DFT results

DFT-r2SCAN gives a neutral missing chlorine atom in a sheet of Cl4ORuTl (28-atom supercell, elemental reference states) a formation energy of 1.4 eV.
HSE06+D3(BJ) gives a neutral Au vacancy (site 2 of 2) in AuI (C2/m) (32-atom cell, I-rich) (remark: doubtful: it includes the strain energy of another functional's geometry) a formation energy of 0.2 eV.
DFT-r2SCAN gives a neutral Al vacancy in YGaAl2 (P4/mmm) (32-atom cell, from the pure elements) a formation energy of 0.9 eV.
OFR2 gives a neutral native lanthanum interstitial in LaPtSb (P63mc) (24-atom supercell, elemental reference states) a formation energy of 2.2 eV.
DFT-PBEsol gives a neutral N vacancy in a sheet of UNI (24-atom cell, from the pure elements) (remark: doubtful) a formation energy of 4.2 eV.
DFT-HSE06 gives a neutral missing scandium atom in Al3Pt4Sc (R-3m) (32-atom supercell, elemental reference states) (remark: doubtful: it includes the strain energy of another functional's geometry) a formation energy of 4.2 eV.
DFT-HSE06 predicts that a neutral Ga vacancy (site 1 of 2) in CrGa2AlO6 (R3) (40-atom cell, from the pure elements) (remark: doubtful: it includes the strain energy of another functional's geometry) has a formation energy of 7.4 eV.
PET-OMAD-S (machine-learned potential) predicts that a neutral Zn vacancy (11-fold site) in Sr2Ca2Zn3 (R-3m) (28-atom cell, from the pure elements) has a formation energy of 0.6 eV.
DFT-PBEsol predicts that neutral antisite magnesium on the gallium sublattice in AuGaMg2Sr (I4mm) (25-atom supercell, elemental reference states) has a formation energy of 0.8 eV.
MACE-MPA-0 (machine-learned potential) predicts that neutral antisite titanium on the zinc sublattice (next to 3 Ti and 8 Zn) in TiZn6 (R-3m) (28-atom supercell, Zn-rich conditions) has a formation energy of 1.3 eV.
OFR2 predicts that a neutral missing tin atom in BiInSn (P3m1) (27-atom supercell, elemental reference states) (remark: doubtful: it includes the strain energy of another functional's geometry) has a formation energy of 0.0 eV.
DFT (LDA) predicts that neutral antisite tin on the manganese sublattice in BaMn2Sn2 (I4/mmm) (25-atom supercell, elemental reference states) (remark: doubtful: it includes the strain energy of another functional's geometry) has a formation energy of -0.7 eV.
SevenNet-0 (machine-learned potential) predicts that neutral antisite indium on the gallium sublattice (site 1 of 3) in As6Ga3In4P (P1) (28-atom supercell, elemental reference states) has a formation energy of 0.3 eV.
r2SCAN+rVV10+SOC predicts that a neutral native boron interstitial in B2GeLa3Rh9 (P-3m1) (30-atom supercell, elemental reference states) (remark: doubtful: it includes the strain energy of another functional's geometry) has a formation energy of 0.3 eV.
optB86b-vdW gives neutral antisite titanium on the aluminum sublattice in AlMoTiW (F-43m) (32-atom supercell, elemental reference states) (remark: doubtful: it includes the strain energy of another functional's geometry) a formation energy of -0.5 eV.
DFT-PBEsol gives neutral interstitial hydrogen in C3Hf2NV2 (Pmmm) (32-atom supercell, elemental reference states) a formation energy of 1.1 eV.